Simulation summary

| Compound | Space group | Method | Remark | Result | experiment |
|---|---|---|---|---|---|
| LiEuPSe4 | Ama2 | r2SCAN+rVV10 | - | largest atomic moment 6.83 μB; magnetisation 0.00 T; lead of parallel spins over the best other order -3 meV per magnetic atom | - |
| MnCrS2 | P2, No. 3 | DFT-r2SCAN | - | largest atomic moment 4.22 μB; magnetisation 0.27 T; size of the spin polarisation at Fermi level 100 %; lead of parallel spins over the best other order -154 meV per magnetic atom | - |
| UMn4B4 | Immm, No. 71 | DFT-r2SCAN | - | largest atomic moment 2.39 μB; magnetisation 0.80 T; size of the spin polarisation at Fermi level 13 % | - |
| Ba4Fe4O11 | Amm2, No. 38 | r2SCAN+U | - | largest atomic moment 3.78 μB; magnetisation 0.00 T; lead of parallel spins over the best other order -81 meV per magnetic atom | - |
| NiMnF6 | P-31c | r2SCAN+U | - | largest atomic moment 2.56 μB; magnetisation 0.66 T; lead of parallel spins over the best other order 6 meV per magnetic atom | NiMnF6 (phase not stated): saturation moment per atom 0.569 μB (4.2 K) |
| CaSc5O3 | P-3m1 | DFT-r2SCAN | - | largest atomic moment 0.34 μB; magnetisation 0.00 T; size of the spin polarisation at Fermi level 0.0 %; lead of parallel spins over the best other order -4 meV per magnetic atom | - |
| KCrSe | P4/nmm, No. 129 | DFT-r2SCAN | - | largest atomic moment 3.85 μB; magnetisation 0.00 T; lead of parallel spins over the best other order -388 meV per magnetic atom | - |
| Ba2Pd3O4Cl2 | I4/mmm | DFT-r2SCAN | the magnetic order is undecided | largest atomic moment 0.08 μB; magnetisation 0.02 T; lead of parallel spins over the best other order 1 meV per magnetic atom | - |
| RbNi2Te2 | I4/mmm, No. 139 | r2SCAN+rVV10 | the magnetic order is undecided | largest atomic moment 0.67 μB; magnetisation 0.14 T; size of the spin polarisation at Fermi level 14 %; lead of parallel spins over the best other order 0.0 meV per magnetic atom | - |
| Ti5Fe4Al7 | P4mm, No. 99 | DFT-PBE | - | largest atomic moment 0.26 μB; magnetisation 0.02 T; size of the spin polarisation at Fermi level 1 %; lead of parallel spins over the best other order -0.3 meV per magnetic atom | - |
| MnRu2O4 | I4_1md, No. 109 | r2SCAN+U | the magnetic order is undecided | largest atomic moment 4.02 μB; magnetisation 0.00 T | - |
| KCoBr3 | P6_3/mmc, No. 194 | r2SCAN+rVV10 | - | largest atomic moment 2.55 μB; magnetisation 0.00 T | - |